First-principles data

At the r²SCAN level, La2O3 (P-3m1) (A-type structure, in shear on (11-20) along [0001], other stresses relaxed) (remark: the indices depend on the axes' setting, which may be turned 180° about c from the usual one) shows a length of the most stretched La–O bond at 36.8% shear strain of 4.127 Å and a length of the most stretched La–O bond at 38.5% shear strain of 4.195 Å.